Calculated properties

r²SCAN+rVV10 gives Ge-Ti co-doped m-ZrO2 (P21/c), 6.25 cat% Ge and 6.25 cat% Ti (zero stress, one Zr28Ge2Ti2O64 special quasirandom structure (SQS)) an average Bader charge of Ge of 2.51 e, an average Bader charge of Zr of 2.68 e, an average Bader charge of Ti of 2.36 e and an average Bader charge of O of -1.33 e.